First-principles data

At the r²SCAN level, S on F's site in α-AlF3 (R-3c) (remark: this charge state isn't settled) shows a distance from the S atom to its nearest neighbour, F (charge +1) of 1.80 Å, a displacement of the S atom from the lattice site (charge +1) of 0.91 Å, a distance from the S atom to its nearest neighbour, Al (charge 0) of 2.22 Å, a displacement of the S atom from the lattice site (charge 0) of 0.70 Å, a distance from the S atom to its nearest neighbour, Al (charge -1) of 2.12 Å and a displacement of the S atom from the lattice site (charge -1) of 0.70 Å.